Computed values

We ran DFT (PBEsol) on Al4P3N (P-43m) and found that its second-order elastic constant C44 is 70.19 GPa, its Poisson's ratio (Hill) is 0.277, its empirical Vickers hardness estimate is 8.260 GPa, its polycrystalline longitudinal elastic wave velocity vl is 8.305 km/s, its polycrystalline transverse sound velocity is 4.616 km/s and its Debye temperature derived from elastic moduli is 591.0 K.

When Ti2NbN3 (P-3m1) is calculated with PET-OMat-S (machine-learned potential), the second-order elastic constant C44 is 168.7 GPa.

When HgCdSTe (R3m) is calculated with MACE-MPA-0 (machine-learned potential), the second-order elastic constant C44 is 11.74 GPa, the Poisson's ratio (Hill) is 0.347, the polycrystalline longitudinal elastic wave velocity vl is 3.022 km/s, the polycrystalline transverse sound velocity is 1.463 km/s and the Debye temperature derived from elastic moduli is 154.8 K.

When Ga2AlPAs2 (I-4m2) is calculated with PET-OMAD-S (machine-learned potential), the second-order elastic constant C44 is 48.26 GPa, the Poisson's ratio (Hill) is 0.272, the empirical Vickers hardness estimate is 5.619 GPa, the polycrystalline longitudinal elastic wave velocity vl is 5.202 km/s, the polycrystalline transverse sound velocity is 2.911 km/s and the Debye temperature derived from elastic moduli is 344.9 K.

We ran DFT (PBE) on SnSiP2 (P3m1) and found that its second-order elastic constant C44 is -0.16 GPa.

We ran DFT-LDA on Sn2PbSi5 (P-42m) (remark: doubtful: differences from other cells or methods may come from unequal k-meshes, smearings or other settings) and found that its second-order elastic constant C44 is 55.49 GPa.

When Pt2Co3Si10 (R-3m) is calculated with PET-OMat-S (machine-learned potential), the second-order elastic constant C44 is 35.25 GPa.

We ran DFT (PBEsol) on L12 TaIr3 and found that its second-order elastic constant C44 is 277.5 GPa, its Poisson's ratio (Hill) is 0.237, its polycrystalline longitudinal elastic wave velocity vl is 5.535 km/s, its polycrystalline transverse sound velocity is 3.248 km/s and its Debye temperature derived from elastic moduli is 438.2 K.